First-principles data

Within optB88-vdW//rev-vdW-DF2, O atom transfer from adsorbed cyclo[C(CH2CH3)(O)CHCHCHCH] to the Ni(111) surface to leave adsorbed EtCp (remark: not checked against measurements) is found to have a ΔE of reaction with adsorbates at infinite separation of -0.98 eV.

the decomposition of chemisorbed or physisorbed COOH to surface-bound CO2 and H on N/Ti-terminated TiN(100) was studied in rev-vdW-DF2 (remark: not checked against measurements), where its ΔE of reaction with adsorbates at infinite separation equals 0.00 eV.